DFT results

Task: estimate the HSE06 hybrid DFT result for SnSiGe5C in Cm.
Answer: calculated band gap 0.00 eV

Task: estimate the HSE06 hybrid DFT result for antifluorite rubidium oxide in Fm-3m.
Answer: calculated band gap 2.68 eV

Q: What does HSE06 hybrid DFT give for Ti5In3 in Cmmm?
A: The calculated band gap is 0.00 eV.

Q: What does DFT-LDA give for Ag2CdGeS4 in I-42m?
A: The calculated band gap is 0.37 eV.
Experimentally, Ag2CdGeS4 (orthorhombic, Pna2_1, Pna21) has a band gap of 2.32 eV.

Task: estimate the GGA-PBEsol result for CsYCdI6 in P312.
Answer: calculated band gap 2.47 eV

Task: estimate the HISS+SOC result for GaSnO2 in R-3m.
Answer: calculated band gap 0.00 eV

Q: What does HSE06 hybrid DFT give for HfCuAg in I4mm (on the lattice of HfAuAg)?
A: The calculated band gap is 0.00 eV.

Q: What does HSE06 hybrid DFT give for Si3Ge3N8 in R-3m (on the lattice of Zr3Si3N8)?
A: The calculated band gap is 2.23 eV.

Task: estimate the TASK result for tungsten monohydride (WH) in P63/mmc ((0001) in-plane biaxial strain of -4.5%, no out-of-plane cell relaxation).
Answer: calculated band gap 0.00 eV

Task: estimate the HISS+SOC result for Cs2CaCd2S4 in C2/m (-2.4% uniaxial strain parallel to [100]).
Answer: calculated band gap 3.45 eV

Q: What does OFR2 give for In6WO12 in R-3 (-3% biaxial strain parallel to (0001))?
A: The calculated band gap is 2.28 eV.

Q: What does B3PW91 give for K2GeBr4 in C2/m (-1% biaxial strain parallel to (001))?
A: The calculated band gap is 3.59 eV.

Task: estimate the DD-RSH-CAM result for Hf2N2Se in C2/m.
Answer: calculated band gap 1.52 eV

Task: estimate the r²SCAN0 result for SnZnSe2 in R3m.
Answer: calculated band gap 1.79 eV

Q: What does HSEsol give for Hf2Sn in Cmmm (+2% biaxial strain parallel to (100))?
A: The calculated band gap is 0.00 eV.

Task: estimate the HISS+SOC result for BaMgSn2Te4 in P2/m.
Answer: calculated band gap 0.41 eV